Simulation summary

r²SCAN on HSE06 geometries run on wurtzite GaN (P6_3mc, hexagonal), Hg_Ga center, charge 0, spin 1/2, about Cs symmetry, nucleus: Ga with 4 N at 1.92 to 1.96 Å, 5.18 Å from the atom with the most spin, mean of 2 alike (remark: the isotropic part lacks core polarization; in a test radical the isotropic part was over 25% off the all-electron value) finished: isotropic hyperfine parameter a(⁶⁹Ga) = -15.3 MHz, Ga-69 dipolar hyperfine constant A_dip (A∥ = A_iso + 2A_dip) = 2.24 MHz